Simulation summary

Q: What does r²SCAN+rVV10 give for the (110) surface plane of elpasolite Cs2KEuF6?
A: The surface energy is 0.36 J/m^2.